cubic ZnCuAuTa (F$\bar{4}$3m, No. 216) by WC => calculated band gap E$_{g}$ 0.00 eV
TePBr (P3m1) by DFT (LDA) => single-crystal elastic constant C13 19.58 GPa, single-crystal elastic constant C33 43.16 GPa, single-crystal elastic constant C44 17.95 GPa, ν (Hill average) 0.243
trigonal Pb$_{2}$NH (P$\bar{3}$m1, No. 164) by PET-MAD-S 1.6 (machine-learned potential) => arithmetic mean of the Voigt and Reuss shear moduli 20.24 GPa, polycrystalline Young's modulus (Hill) 53.22 GPa, single-crystal elastic constant C11 88.31 GPa, single-crystal elastic constant C12 53.97 GPa, single-crystal elastic constant C13 20.46 GPa, single-crystal elastic constant C33 75.30 GPa
hexagonal TaC$_{2}$ (P6/mmm, No. 191) by hybrid DFT (HSE06) => DOS within ~0.2 eV of E$_{F}$ 0.370 states/eV per atom, Fermi velocity averaged over the Fermi surface 9.228 10⁵ m/s
orthorhombic tungsten phosphide, biaxially strained by -2% in the (010) plane by DFT (r2SCAN) (remark: without LO-TO splitting) => highest Γ-point phonon frequency 448 cm-1
orthorhombic GaAl$_{3}$Nb$_{4}$Zr$_{4}$ (Amm2, No. 38) by SOGGA11 => enthalpy of formation -0.36 eV per atom
orthorhombic perovskite yttrium indium oxide, under an applied pressure of 4.5 GPa by DFT (PBEsol) => ε$_{s}$ 41.1; vs lab value: YInO3 (hexagonal, P63cm) at ambient pressure: static permittivity 10 (298 K, impedance analysis)
orthorhombic tridymite (silica) (C222$_{1}$, No. 20), biaxially strained by -0.5% in the (001) plane by DFT (r2SCAN) => min. optical phonon freq. at Γ (imag. as negative) 52.48 cm-1